First-principles data

[DFT (r2SCAN)] an O vacancy near the interface of orthorhombic Hf0.5Zr0.5O2(100) on amorphous SiO2, 3.0 Å into the orthorhombic Hf0.5Zr0.5O2 from interface 1, at a site bonded to 2 Hf + 2 Zr (remark: one site in one model; a nearby site is lower; a lower state of another sort isn't counted; the same calculation in HSE06 missed its lab check): transition level above valence band of orthorhombic Hf0.5Zr0.5O2 (+2/+1) = 3.28 eV